Relaxed structures from a DFT study of these cases, among others:
- a bilayer of GaSe-type Ga2SeTe (Se-Ga-Ga-Te from the bottom) on SnSe2 in AbC AccA stacking; sites lettered from the bottom, anions in capitals, strained to a common lattice
- a bilayer of GaSe-type Ga2SeTe (Se-Ga-Ga-Te from the bottom) on SnSe2 in AbC BaaB stacking; sites lettered from the bottom, anions in capitals, strained to a common lattice
- a bilayer of GaSe-type Ga2SeTe (Se-Ga-Ga-Te from the bottom) on SnSe2 midway between AbC AccA and AbC BaaB stacking; sites lettered from the bottom, anions in capitals, strained to a common lattice
- a bilayer of GaSe-type Ga2SeTe (Se-Ga-Ga-Te from the bottom) on SnSe2 in AbC CbbC stacking; sites lettered from the bottom, anions in capitals, strained to a common lattice
- a bilayer of GaSe-type Ga2SeTe (Se-Ga-Ga-Te from the bottom) on SnSe2 sliding from AbC AccA to AbC BaaB stacking; sites lettered from the bottom, anions in capitals, strained to a common lattice
- a bilayer of GaSe-type Ga2SeTe (Se-Ga-Ga-Te from the bottom) on SnSe2 with its upper layer shifted 1/6 of the cell's long diagonal from AbC CbbC stacking; sites lettered from the bottom, anions in capitals, strained to a common lattice
- a bilayer of GaSe-type Ga2SeTe (Se-Ga-Ga-Te from the bottom) on SnSe2 with its upper layer shifted 5/12 of the cell's long diagonal from AbC CbbC stacking; sites lettered from the bottom, anions in capitals, strained to a common lattice
- a bilayer of GaSe-type Ga2SeTe (Se-Ga-Ga-Te from the bottom) on SnSe2 with its upper layer shifted 7/12 of the cell's long diagonal from AbC CbbC stacking; sites lettered from the bottom, anions in capitals, strained to a common lattice

They can include metastable forms, forms that only their symmetry keeps from distorting, and reference structures, such as a clean host or a free molecule. Many lattices were held, and may come from another functional.

A free-standing sheet (2 Ga, 3 Se, 1 Sn and 1 Te atoms), relaxed in r2SCAN+rVV10:
7
Lattice="3.3477 -1.9328 0 3.3477 1.9328 0 0 0 26" pbc="T T F"
Se 0 0 7.018
Sn 2.232 0 8.582
Se 4.464 0 10.149
Se 4.464 0 14.065
Ga 2.232 0 15.177
Ga 2.232 0 17.603
Te 4.464 0 18.955

A free-standing sheet (2 Ga, 3 Se, 1 Sn and 1 Te atoms), relaxed in r2SCAN+rVV10 with the layers' lateral shift held:
7
Lattice="3.3477 -1.9328 0 3.3477 1.9328 0 0 0 26" pbc="T T F"
Se 0.008 0 7.183
Sn 2.237 0 8.747
Se 4.45 0 10.314
Se 5.596 0 13.92
Ga 3.361 0 15.032
Ga 3.333 0 17.458
Te 5.564 0 18.81

A free-standing sheet (2 Ga, 3 Se, 1 Sn and 1 Te atoms), relaxed in r2SCAN+rVV10:
7
Lattice="3.3477 -1.9328 0 3.3477 1.9328 0 0 0 26" pbc="T T F"
Se 0 0 7.373
Sn 2.232 0 8.937
Se 4.464 0 10.502
Se 0 0 13.707
Ga 4.464 0 14.819
Ga 4.464 0 17.245
Te 0 0 18.598

A free-standing sheet (2 Ga, 3 Se, 1 Sn and 1 Te atoms), relaxed in r2SCAN+rVV10 with the layers' lateral shift held:
7
Lattice="3.3477 -1.9328 0 3.3477 1.9328 0 0 0 26" pbc="T T F"
Se 6.689 0 7.349
Sn 2.228 0 8.912
Se 4.474 0 10.478
Se 0.55 0 13.744
Ga 5.014 0 14.856
Ga 5.029 0 17.283
Te 0.565 0 18.635

A free-standing sheet (2 Ga, 3 Se, 1 Sn and 1 Te atoms), relaxed in r2SCAN+rVV10 with the layers' lateral shift held:
7
Lattice="3.3477 -1.9328 0 3.3477 1.9328 0 0 0 26" pbc="T T F"
Se 6.69 0 7.321
Sn 2.229 0 8.884
Se 4.471 0 10.45
Se 1.115 0 13.771
Ga 5.576 0 14.883
Ga 5.582 0 17.309
Te 1.118 0 18.661

A free-standing sheet (2 Ga, 3 Se, 1 Sn and 1 Te atoms), relaxed in r2SCAN+rVV10 with the layers' lateral shift held:
7
Lattice="3.3477 -1.9328 0 3.3477 1.9328 0 0 0 26" pbc="T T F"
Se -0.001 0 7.352
Sn 2.232 0 8.915
Se 4.464 0 10.48
Se 1.68 0 13.743
Ga 6.139 0 14.854
Ga 6.134 0 17.28
Te 1.67 0 18.632

A free-standing sheet (2 Ga, 3 Se, 1 Sn and 1 Te atoms), relaxed in r2SCAN+rVV10:
7
Lattice="3.3477 -1.9328 0 3.3477 1.9328 0 0 0 26" pbc="T T F"
Se 0 0 7.39
Sn 2.232 0 8.952
Se 4.464 0 10.517
Se 2.232 0 13.696
Ga 0 0 14.806
Ga 0 0 17.233
Te 2.232 0 18.585

A free-standing sheet (2 Ga, 3 Se, 1 Sn and 1 Te atoms), relaxed in r2SCAN+rVV10 with the layers' lateral shift held:
7
Lattice="3.3477 -1.9328 0 3.3477 1.9328 0 0 0 26" pbc="T T F"
Se 6.69 0 7.177
Sn 2.229 0 8.741
Se 4.472 0 10.308
Se 3.332 0 13.924
Ga 1.106 0 15.036
Ga 1.129 0 17.463
Te 3.361 0 18.815

A free-standing sheet (2 Ga, 3 Se, 1 Sn and 1 Te atoms), relaxed in rev-vdW-DF2:
7
Lattice="3.3708 -1.9461 0 3.3708 1.9461 0 0 0 26" pbc="T T F"
Se 0 0 7.017
Sn 2.247 0 8.605
Se 4.494 0 10.198
Se 4.494 0 14.014
Ga 2.247 0 15.15
Ga 2.247 0 17.596
Te 4.494 0 18.97

A free-standing sheet (2 Ga, 3 Se, 1 Sn and 1 Te atoms), relaxed in rev-vdW-DF2 with the layers' lateral shift held:
7
Lattice="3.3708 -1.9461 0 3.3708 1.9461 0 0 0 26" pbc="T T F"
Se 0.011 0 7.182
Sn 2.253 0 8.769
Se 4.477 0 10.362
Se 5.634 0 13.869
Ga 3.382 0 15.005
Ga 3.357 0 17.452
Te 5.604 0 18.826

A free-standing sheet (2 Ga, 3 Se, 1 Sn and 1 Te atoms), relaxed in rev-vdW-DF2:
7
Lattice="3.3708 -1.9461 0 3.3708 1.9461 0 0 0 26" pbc="T T F"
Se 0 0 7.385
Sn 2.247 0 8.971
Se 4.494 0 10.561
Se 0 0 13.644
Ga 4.494 0 14.782
Ga 4.494 0 17.23
Te 0 0 18.603

A free-standing sheet (2 Ga, 3 Se, 1 Sn and 1 Te atoms), relaxed in rev-vdW-DF2 with the layers' lateral shift held:
7
Lattice="3.3708 -1.9461 0 3.3708 1.9461 0 0 0 26" pbc="T T F"
Se 6.733 0 7.357
Sn 2.243 0 8.943
Se 4.508 0 10.534
Se 0.554 0 13.685
Ga 5.049 0 14.822
Ga 5.064 0 17.27
Te 0.57 0 18.643

A free-standing sheet (2 Ga, 3 Se, 1 Sn and 1 Te atoms), relaxed in rev-vdW-DF2 with the layers' lateral shift held:
7
Lattice="3.3708 -1.9461 0 3.3708 1.9461 0 0 0 26" pbc="T T F"
Se 6.734 0 7.336
Sn 2.244 0 8.922
Se 4.504 0 10.513
Se 1.122 0 13.708
Ga 5.613 0 14.844
Ga 5.621 0 17.291
Te 1.127 0 18.666

A free-standing sheet (2 Ga, 3 Se, 1 Sn and 1 Te atoms), relaxed in rev-vdW-DF2 with the layers' lateral shift held:
7
Lattice="3.3708 -1.9461 0 3.3708 1.9461 0 0 0 26" pbc="T T F"
Se 6.74 0 7.364
Sn 2.247 0 8.949
Se 4.496 0 10.541
Se 1.692 0 13.681
Ga 6.182 0 14.816
Ga 6.176 0 17.263
Te 1.681 0 18.64

A free-standing sheet (2 Ga, 3 Se, 1 Sn and 1 Te atoms), relaxed in rev-vdW-DF2:
7
Lattice="3.3708 -1.9461 0 3.3708 1.9461 0 0 0 26" pbc="T T F"
Se 0 0 7.41
Sn 2.247 0 8.995
Se 4.494 0 10.586
Se 2.247 0 13.628
Ga 0 0 14.761
Ga 0 0 17.209
Te 2.247 0 18.586

A free-standing sheet (2 Ga, 3 Se, 1 Sn and 1 Te atoms), relaxed in rev-vdW-DF2 with the layers' lateral shift held:
7
Lattice="3.3708 -1.9461 0 3.3708 1.9461 0 0 0 26" pbc="T T F"
Se 6.735 0 7.175
Sn 2.243 0 8.762
Se 4.505 0 10.354
Se 3.357 0 13.875
Ga 1.116 0 15.01
Ga 1.134 0 17.457
Te 3.382 0 18.832

A free-standing sheet (2 Ga, 3 Se, 1 Sn and 1 Te atoms), relaxed in optB86b-vdW:
7
Lattice="3.3632 -1.9417 0 3.3632 1.9417 0 0 0 26" pbc="T T F"
Se 0 0 7.021
Sn 2.242 0 8.609
Se 4.484 0 10.202
Se 4.484 0 14.012
Ga 2.242 0 15.15
Ga 2.242 0 17.592
Te 4.484 0 18.968

A free-standing sheet (2 Ga, 3 Se, 1 Sn and 1 Te atoms), relaxed in optB86b-vdW with the layers' lateral shift held:
7
Lattice="3.3632 -1.9417 0 3.3632 1.9417 0 0 0 26" pbc="T T F"
Se 0.011 0 7.185
Sn 2.248 0 8.773
Se 4.467 0 10.366
Se 5.623 0 13.867
Ga 3.375 0 15.005
Ga 3.349 0 17.448
Te 5.59 0 18.823

A free-standing sheet (2 Ga, 3 Se, 1 Sn and 1 Te atoms), relaxed in optB86b-vdW:
7
Lattice="3.3632 -1.9417 0 3.3632 1.9417 0 0 0 26" pbc="T T F"
Se 0 0 7.381
Sn 2.242 0 8.969
Se 4.484 0 10.558
Se 0 0 13.648
Ga 4.484 0 14.788
Ga 4.484 0 17.231
Te 0 0 18.606

A free-standing sheet (2 Ga, 3 Se, 1 Sn and 1 Te atoms), relaxed in optB86b-vdW with the layers' lateral shift held:
7
Lattice="3.3632 -1.9417 0 3.3632 1.9417 0 0 0 26" pbc="T T F"
Se 6.718 0 7.355
Sn 2.238 0 8.942
Se 4.497 0 10.533
Se 0.552 0 13.687
Ga 5.036 0 14.826
Ga 5.053 0 17.269
Te 0.569 0 18.645

A free-standing sheet (2 Ga, 3 Se, 1 Sn and 1 Te atoms), relaxed in optB86b-vdW with the layers' lateral shift held:
7
Lattice="3.3632 -1.9417 0 3.3632 1.9417 0 0 0 26" pbc="T T F"
Se 6.719 0 7.333
Sn 2.239 0 8.919
Se 4.494 0 10.512
Se 1.119 0 13.711
Ga 5.6 0 14.848
Ga 5.608 0 17.291
Te 1.124 0 18.668

A free-standing sheet (2 Ga, 3 Se, 1 Sn and 1 Te atoms), relaxed in optB86b-vdW with the layers' lateral shift held:
7
Lattice="3.3632 -1.9417 0 3.3632 1.9417 0 0 0 26" pbc="T T F"
Se 6.725 0 7.362
Sn 2.242 0 8.948
Se 4.486 0 10.54
Se 1.689 0 13.684
Ga 6.168 0 14.82
Ga 6.161 0 17.263
Te 1.677 0 18.641

A free-standing sheet (2 Ga, 3 Se, 1 Sn and 1 Te atoms), relaxed in optB86b-vdW:
7
Lattice="3.3632 -1.9417 0 3.3632 1.9417 0 0 0 26" pbc="T T F"
Se 0 0 7.407
Sn 2.242 0 8.992
Se 4.484 0 10.584
Se 2.242 0 13.632
Ga 0 0 14.767
Ga 0 0 17.21
Te 2.242 0 18.589

A free-standing sheet (2 Ga, 3 Se, 1 Sn and 1 Te atoms), relaxed in optB86b-vdW with the layers' lateral shift held:
7
Lattice="3.3632 -1.9417 0 3.3632 1.9417 0 0 0 26" pbc="T T F"
Se 6.72 0 7.177
Sn 2.238 0 8.765
Se 4.495 0 10.358
Se 3.348 0 13.874
Ga 1.112 0 15.011
Ga 1.133 0 17.453
Te 3.375 0 18.83

A free-standing sheet (2 Ga, 3 Se, 1 Sn and 1 Te atoms), relaxed in LDA:
7
Lattice="3.3073 -1.9095 0 3.3073 1.9095 0 0 0 26" pbc="T T F"
Se 0 0 7.123
Sn 2.205 0 8.689
Se 4.41 0 10.262
Se 4.41 0 14.005
Ga 2.205 0 15.121
Ga 2.205 0 17.519
Te 4.41 0 18.876

A free-standing sheet (2 Ga, 3 Se, 1 Sn and 1 Te atoms), relaxed in LDA with the layers' lateral shift held:
7
Lattice="3.3073 -1.9095 0 3.3073 1.9095 0 0 0 26" pbc="T T F"
Se 0.009 0 7.296
Sn 2.21 0 8.862
Se 4.396 0 10.435
Se 5.525 0 13.854
Ga 3.317 0 14.97
Ga 3.297 0 17.369
Te 5.501 0 18.726

A free-standing sheet (2 Ga, 3 Se, 1 Sn and 1 Te atoms), relaxed in LDA:
7
Lattice="3.3073 -1.9095 0 3.3073 1.9095 0 0 0 26" pbc="T T F"
Se 0 0 7.522
Sn 2.205 0 9.087
Se 4.41 0 10.658
Se 0 0 13.613
Ga 4.41 0 14.733
Ga 4.41 0 17.133
Te 0 0 18.49

A free-standing sheet (2 Ga, 3 Se, 1 Sn and 1 Te atoms), relaxed in LDA with the layers' lateral shift held:
7
Lattice="3.3073 -1.9095 0 3.3073 1.9095 0 0 0 26" pbc="T T F"
Se 6.605 0 7.496
Sn 2.2 0 9.061
Se 4.424 0 10.633
Se 0.543 0 13.652
Ga 4.952 0 14.77
Ga 4.969 0 17.17
Te 0.56 0 18.528

A free-standing sheet (2 Ga, 3 Se, 1 Sn and 1 Te atoms), relaxed in LDA with the layers' lateral shift held:
7
Lattice="3.3073 -1.9095 0 3.3073 1.9095 0 0 0 26" pbc="T T F"
Se 6.606 0 7.468
Sn 2.202 0 9.032
Se 4.422 0 10.605
Se 1.1 0 13.68
Ga 5.506 0 14.797
Ga 5.517 0 17.196
Te 1.107 0 18.556

A free-standing sheet (2 Ga, 3 Se, 1 Sn and 1 Te atoms), relaxed in LDA with the layers' lateral shift held:
7
Lattice="3.3073 -1.9095 0 3.3073 1.9095 0 0 0 26" pbc="T T F"
Se 6.612 0 7.512
Sn 2.205 0 9.075
Se 4.413 0 10.649
Se 1.66 0 13.642
Ga 6.064 0 14.757
Ga 6.06 0 17.156
Te 1.65 0 18.518

A free-standing sheet (2 Ga, 3 Se, 1 Sn and 1 Te atoms), relaxed in LDA:
7
Lattice="3.3073 -1.9095 0 3.3073 1.9095 0 0 0 26" pbc="T T F"
Se 0 0 7.563
Sn 2.205 0 9.125
Se 4.41 0 10.699
Se 2.205 0 13.586
Ga 0 0 14.7
Ga 0 0 17.1
Te 2.205 0 18.463

A free-standing sheet (2 Ga, 3 Se, 1 Sn and 1 Te atoms), relaxed in LDA with the layers' lateral shift held:
7
Lattice="3.3073 -1.9095 0 3.3073 1.9095 0 0 0 26" pbc="T T F"
Se 6.611 0 7.288
Sn 2.202 0 8.853
Se 4.417 0 10.426
Se 3.297 0 13.861
Ga 1.097 0 14.976
Ga 1.11 0 17.375
Te 3.315 0 18.733

A free-standing sheet (2 Ga, 3 Se, 1 Sn and 1 Te atoms), relaxed in r2SCAN+rVV10 with the layers' lateral shift held:
7
Lattice="3.3477 -1.9328 0 3.3477 1.9328 0 0 0 26" pbc="T T F"
Se 3.344 1.924 7.262
Sn 2.23 -0.004 8.825
Se 4.469 0.013 10.392
Se 1.114 0.469 13.831
Ga 5.574 0.475 14.943
Ga 5.583 0.494 17.369
Te 1.12 0.494 18.721
